DFT results

| Formula | Space group | Case | Theory | Remark | Nitrogen-14 hyperfine interaction tensor eigenvalue closest to zero [MHz] | ¹⁴N HFC principal value A_ii (second largest in magnitude) [MHz] | ¹⁴N HFC tensor principal value of greatest magnitude [MHz] | Core-polarization contribution to the ¹⁴N isotropic hyperfine coupling constant [MHz] |
|---|---|---|---|---|---|---|---|---|
| wurtzite AlN | - | Ca_Al-Sc_Al complex, charge +1, spin 1, about Cs symmetry, nucleus: N with 4 Al at 1.85 to 1.90 Å, 2.8 Å from the atom with the most spin, mean of 2 alike | HSE06 hybrid DFT | - | 0.02 | 0.05 | 4.97 | -1.57 |
| BN | F-43m | B_N, charge 0, spin 1, about Cs symmetry, nucleus: N with 4 B at 1.55 to 1.58 Å, 2.6 Å from the atom with the most spin, mean of 2 alike | HSE06 hybrid DFT | the ground state is unsure | 2.38 | 2.61 | 6.96 | -1.25 |